DFT results

formula  space group  case  theory  remark  result
the reaction chd* → cyclo[CCHCH2CH2CHCH]* + H* on Co(0001)  -  chd: 1,3-cyclohexadiene  RPBE//rev-vdW-DF2  -  activation barrier relative to the adsorbed reactant 0.68 eV; E<sub>TS</sub> − E(gas-phase reactant) 0.70 eV
clean Pt(111) surface  -  reaction HfCpCl3 → Hf(C5H5)Cl2* + Cl* (HfCpCl3 = trichloro(cyclopentadienyl)hafnium), supercell area of 1.07 nm²  rev-vdW-DF2//r2SCAN+rVV10  not checked against measurements; its electronic state is in doubt  ΔE<sub>rxn</sub> (separated reactants → adsorbed products) -1.56 eV
wurtzite GaN  P6<sub>3</sub>mc, hexagonal  Ru<sub>i</sub> defect, overall spin moment 1 μB when the defect charge is +1, 0 μB when it is 0, metastable arrangement when it is +1  DD-r2SCAN  one charge is never the lowest (negative U); the spin is unsure  (0/+) thermodynamic transition level above the valence band edge 2.61 eV; (0/+) thermodynamic transition level below the conduction band edge 1.08 eV
antipolar orthorhombic (Pbca) ZrO2 with Si on 6.25% of the cation sites, with the dopants filling adjacent cation planes in turn, normal to the polar phase's c axis  -  Zr<sub>30</sub>Si<sub>2</sub>O<sub>64</sub> supercell, cell shape and volume relaxed to zero stress  DFT (PBEsol)  not checked against measurements  theoretical band gap E<sub>g</sub> (counting any defect levels) 3.65 eV
bare Cu(111) surface  -  ordered monolayer of the carboxylic acid C13H23F3O2 (R-COOH → RCOO* + ½ H2, R = 12,12,12-trifluorododecyl), coverage 3.04 molecules nm⁻², 1 per surface cell  optB88-vdW on rev-vdW-DF2 geometries  not checked against measurements; noisy by about 0.05 eV  bare-substrate work function 5.06 eV
gaseous ZrCl4(py)  -  name: tetrachloro(pyridine)zirconium  PBE0-D3(BJ)//ωB97X-D3(BJ)  not checked against measurements  IE_v 9.97 eV; AIE 9.32 eV; EA_v 1.19 eV; EA_adiab 1.57 eV; anion vertical electron detachment energy (VEDE) 2.30 eV
Ga vacancy near the interface of Al2O3 on GaN(0001)  -  in GaN, 3.4 Å from interface 1 (GaN (0001), Ga face, against Al<sub>2</sub>O<sub>3</sub>), 4 N neighbours  hybrid DFT (HSE06)  one site in one model; a metastable level; the defect moves or rebonds away from this site; includes a wider rearrangement of the stack; this method missed its lab check  Fermi level position above the GaN VBM where the stable charge state changes between +1 and 0 1.39 eV; energy from the +1/0 defect transition level up to the GaN CBM 1.82 eV; +1/0 trap level above the valence band edge of amorphous Al<sub>2</sub>O<sub>3</sub> 1.78 eV; trap depth below the conduction band of amorphous Al<sub>2</sub>O<sub>3</sub>, +1/0 transition 3.66 eV
a (110) superlattice of rock-salt SrO and BaO  -  2 and 1 cation planes in turn, stress-free, space group Immm, pseudocubic axes a ≤ b  PBEsol on r2SCAN+rVV10 geometries  not checked against measurements  average BEC of Sr along a 2.48 e; site-averaged b-axis Born effective charge of strontium 2.48 e; mean Born effective charge Z*<sub>cc</sub> of Sr 2.41 e; average BEC of Ba along a 2.70 e; site-averaged b-axis Born effective charge of barium 2.70 e; mean Born effective charge Z*<sub>cc</sub> of Ba 2.90 e
gas-phase GeHFCl fragmenting into GeFCl and atomic hydrogen  -  -  B2GP-PLYP-D3(BJ)//ωB97X-D3(BJ)  not checked against measurements  dissociation energy at 0 K 1.11 eV
Zr<sub>5</sub>Te<sub>4</sub>  I4/m, tetragonal  r2SCAN-relaxed structure  LAK + Boltzmann transport with a constant relaxation time  the same calculation in r2SCAN missed its lab check on Hall coefficients for a constant mean free path; a component's sign depends on the scattering that is assumed  normal Hall coefficient at 295 K (low field along a, negative for n-type conduction) 1.54 ×10⁻¹⁰ m³/C; weak-field ordinary Hall constant at 295 K for a c-axis field (positive if hole-like) 9.28 ×10⁻¹⁰ m³/C; ordinary ⟨R<sub>H</sub>⟩ (295 K, B → 0, orientation average) 4.12 ×10⁻¹⁰ m³/C
[Ga(H<sub>2</sub>O)<sub>6</sub>]³⁺(aq) + H<sub>3</sub>SiO<sub>4</sub>⁻(aq) ⇌ [Ga(H<sub>3</sub>SiO<sub>4</sub>)(H<sub>2</sub>O)<sub>5</sub>]²⁺(aq) + H<sub>2</sub>O  -  ligand, in any protonation state: silicate  ωB97M-V/SMD//B3LYP-D4 with 12 explicit outer waters plus a DLPNO-CCSD(T) correction found without them  the same calculation in ωB97M-V/SMD missed its lab check; the method's mean absolute error on like measurements is 2.3 log units  log K for binding at 25 °C 7.7
pair of neutral Pd and Au atoms in vacuum  -  lowest electronic state found, head-on collision, vs. center-of-mass energy  scalar-relativistic r2SCAN  not checked against measurements  internuclear separation at closest approach for E = 1000 eV 0.745 angstrom; internuclear separation at closest approach for E = 3000 eV 0.548 angstrom
a-SiO<sub>2</sub> with a surface OH coverage of 4.1 per nm²  -  dichlorobis(cyclopentadienyl)hafnium adsorbed on a full inhibitor layer of bis(dimethylamino)dimethylsilane (bound by SiMe2(NMe2)2 + H* → SiC4H12N* + C2H7N; 2.1 per nm²), less one molecule per cell,, supercell area of 1.45 nm²  rev-vdW-DF2//r2SCAN+rVV10  not checked against measurements; one patch of a glass that a learned potential made; the reference layer relaxed to a lower form; the slab has a lower form  molecular adsorption energy, E(surface + molecule) − E(surface) − E(molecule) -0.81 eV
gas-phase dissociation CoCp(N2) → Co(N2) + Cp  -  -  B2GP-PLYP-D3(BJ)//ωB97X-D3(BJ)  not checked against measurements; a ground state's spin is unsure  dissociation energy at 0 K 3.91 eV
amorphous multicomponent oxide with In, Ga and Zn cations in a mole ratio of 1:3:2  -  Zn atom (bonded to 5 O; to 4 O without the defect; 3.66 Å from the defect) at interstitial H (charge -1; as H on metal; nearest metals Zn at 1.6 Å, In at 2.1 Å, Ga at 2.4 Å, Ga at 3.1 Å and Ga at 3.2 Å)  DFT (r2SCAN)  not checked against measurements; a learned potential made the glass; usually not the lowest form at this charge; includes a lasting rearrangement of the glass; without the cell's charged background, about 0.2 eV higher per unit of positive charge; with the core hole its sign may differ  initial-state contribution to the Zn 1s binding energy shift from the average over Zn atoms in the defect-free film -0.14 eV; Zn 1s BE shift (initial state only, same atom, defective minus pristine) -0.57 eV
Σ11(441)/(-2-25)[1-10] asymmetric tilt GB in fcc Ag  -  -  DFT (r2SCAN)  this method missed its lab check; a lower structure may exist; may depend on the cell's size  excess energy of the grain boundary per unit area 0.424 J m-2; excess volume normalized by grain boundary area 0.21 angstrom
HCl adsorbed on Ni-terminated δ-Ni2Si(100) (axes b < a < c)  -  -  optB88-vdW//rev-vdW-DF2  the same calculation in rev-vdW-DF2 missed its lab check on binding energies; some starts fell apart, so it may be short-lived  ΔG<sub>ads</sub> (harmonic approximation, 200 °C, 10 Pa) 0.51 eV; ΔG<sub>ads</sub> (harmonic approximation, 300 °C, 10 Pa) 0.70 eV; ΔG<sub>ads</sub> (harmonic approximation, 400 °C, 10 Pa) 0.89 eV
the gas-phase reaction HN(CH3)2 + Si(CH3)(OSiH3)3 → CH4 + Si(OSiH3)3(N(CH3)2)  -  second reactant: a molecular model of a methyl; surface modeled: a low-k organosilicate  transition-state theory with Eckart tunneling on r2SCAN-D4//ωB97X-D3(BJ)  not checked against measurements  log10 of the high-pressure-limit rate constant (cm³ molecule⁻¹ s⁻¹) at 100 °C -37.4; log10 of the high-pressure-limit rate constant (cm³ molecule⁻¹ s⁻¹) at 200 °C -32.6; log10 of the high-pressure-limit rate constant (cm³ molecule⁻¹ s⁻¹) at 300 °C -29.5; log10 of the high-pressure-limit rate constant (cm³ molecule⁻¹ s⁻¹) at 400 °C -27.2
pair of neutral Zn and Rh atoms in vacuum  -  lowest unrestricted SCF solution located  scalar-relativistic r2SCAN  spin-contaminated, so the true ground state's may differ  2M_S at R = 2.2 Å 1
gaseous hexane  -  C atom (bonded to 3 H and C; one of 2 alike), molecule in vacuo  PBEsol ΔSCF on r2SCAN+rVV10 geometries  -  C 1s XPS binding energy on the vacuum scale with single-line experimental calibration 290.46 eV; carbon 1s core-electron binding energy shift (ΔCEBE) from C bonded to 4 H in gaseous CH<sub>4</sub> -0.38 eV
gaseous Ir(O)H⁺  -  quartet, cation of: hydridooxoiridium  r2SCAN-D4//ωB97X-D3(BJ)  the doublet is spin-contaminated, so the true gap may differ much  electronic energy of the doublet relative to the quartet 0.27 eV
Ag on Ru's site in amorphous Ru50Ta50  -  mean over sites  PBEsol on r2SCAN geometries  the same calculation in r2SCAN missed its lab check; a learned potential made the glass; only 1 site gave a value; sites were chosen for an easy hop of the host's atom  E<sub>a</sub>(vacancy hop) − E<sub>a</sub>(Ru self-hop), from barrier difference minus vacancy binding -0.62 eV
CoCp2 adsorbed on Co/Si-terminated CoSi(100)  -  -  r2SCAN+rVV10//rev-vdW-DF2  the same calculation in rev-vdW-DF2 missed its lab check; the energy of spin polarization is rev-vdW-DF2's; the slab's lower magnetic state isn't used  binding energy to the surface (negative if bound) -1.35 eV; formation energy relative to Co(s), CH<sub>4</sub>(g) and H<sub>2</sub>(g) 12.46 eV
loss of one H atom from adsorbed CH<sub>3</sub>CHC to the Ni/Si-terminated NiSi(111) surface, leaving CH<sub>2</sub>CHC* and H*  -  -  harmonic transition-state theory on RPBE//rev-vdW-DF2  -  log10 k<sub>fwd</sub> (s⁻¹) at 200 °C 1.0; log10 k<sub>fwd</sub> (s⁻¹) at 300 °C 3.2; log10 k<sub>fwd</sub> (s⁻¹) at 400 °C 4.7; log10 k<sub>b</sub> (s⁻¹ per site, unit coverages) at 300 °C 3.6
TaSi<sub>2</sub>  P6<sub>2</sub>22, hexagonal  Mo diffusion by exchange with a vacancy, Ta-site substitutional–vacancy pair, vacancy also on the Ta site  DFT (r2SCAN)  -  Q<sub>B</sub>(Mo, TS) from Bader charge analysis 0.28 e; m_Mo at the TS 0.0 μB; V<sub>rel</sub> (saddle point) 1.0 Å^3; shortest Mo–Si separation in the transition-state geometry 2.57 angstrom; shortest Mo–Ta separation in the transition-state geometry 3.27 angstrom
substitutional Ge_(1−x)As_x (Fd-3m, x = 3.12%, [As] = 1.4×10²¹ cm⁻³)  -  periodic charge-neutral doping, pristine r2SCAN lattice constants, SOC not included, using the L-valley conduction band edge  DFT (r2SCAN)  not checked against measurements  VBM energy of the doped crystal relative to the pristine VBM, after alignment at the host cores -0.116 eV; remaining spectral weight at the top of the valence band 98 %; percentage contribution of arsenic to the valence band maximum (VBM) 2.7 %; conduction-band shift ΔE<sub>c</sub> relative to the undoped crystal, aligned at the host cores -0.143 eV; unfolded weight at the conduction band edge E<sub>c</sub> 98 %; As contribution to the conduction band minimum 3.5 %
carbon-bridged OSG (SiCOH) with bridging CH<sub>2</sub>:O = 1:3 (model Si<sub>32</sub>C<sub>16</sub>O<sub>48</sub>H<sub>32</sub>)  -  one CH4 molecule, site of lowest insertion energy in one supercell, nearest atom of the unperturbed glass 2.69 Å from its center, tightest contact H–H 2.36 Å  r2SCAN on r2SCAN+rVV10 geometries  not checked against measurements; the glass is a bond-switching model  dissolution energy (referenced to the free gas, negative if favorable) -0.11 eV
the reaction Ir(hfac)(CO)* → Ir(hfac)* + CO* on Ir(111)  -  hfac: hexafluoroacetylacetonate  rev-vdW-DF2  -  Ir-C bond length in the transition state (breaking bond) 2.72 angstrom; ν<sub>imag</sub> of the transition state (magnitude, slab frozen) 50 cm-1; q<sub>Bader</sub>(ads) at the TS -0.16 e; zero-point energy correction to the forward activation energy 0.02 eV
bare Ru(0001)  -  surface Ru atom (bonded to 9 Ru, and to Cl of the adsorbate; level with the adsorbate-free surface's top heavy atom; one of 8 alike) beside the adsorbed product of the step TiCl2* → TiCl* + Cl* (earlier: TiCl4 dissociates at its bond to Cl, then the fragment gives Cl to the face), coverage 0.99 per nm²  PBEsol ΔSCF on r2SCAN+rVV10 geometries  its lab check passed, but had no case like this; the product may have lower forms  Ru 3d5/2 XPS peak position on a Fermi-referenced binding-energy scale calibrated with one measured line 279.78 eV; ruthenium 3d5/2 core-electron binding energy shift (ΔCEBE) from the same level in the substrate -0.21 eV
amorphous Al<sub>2</sub>O<sub>3</sub> surface at a coverage of 7.2 OH per nm²  -  C atom (in CO2; bonded to 2 O, and to O of the surface) of reacted CO2 (turned into CHO3 (with OH from the slab, on Al)), at a coverage of 0.90/nm²  r2SCAN on r2SCAN+rVV10 geometries  one small patch, and a learned potential made the glass; the surface is metastable, as it has a lower form; other products may be lower; less sure, as electrons probably drifted into a level that the hole pulls down  Bader charge of C with the core hole (hole charge included) 0.99 e; adsorbate's uptake of Bader electrons in response to core ionisation (overstates the charge transfer) 0.79
gaseous HfCp2Me  -  name: bis(cyclopentadienyl)(methyl)hafnium  ωB97X-D3(BJ)  -  distance from the Hf centre to the nearest ligand C atom 2.267 angstrom; center-to-ligand d<sub>max</sub>(Hf–C) 2.516 angstrom; C–Hf–Cp(centroid) 111 deg; ∠Cp–Hf–Cp 138 deg
interstitial O at the coincidence interface of B20 CoSi(001) with O-terminated α-quartz SiO2(0001)  -  solute at the most stable interstitial site, one per 1.54 nm², 8:7 coincidence cell, 0° rotation, SiO<sub>2</sub> strained by 2.9% and 1.8%  DFT (r2SCAN)  not checked against measurements; an idealized interface, with no sites tried inside the SiO2; the partner has distorted; may not be fully relaxed; the host has moments that may be an artifact; the interface was relaxed in a higher electronic state  energy of the segregated solute minus that of the solute at an interstitial site in bulk CoSi -4.14 eV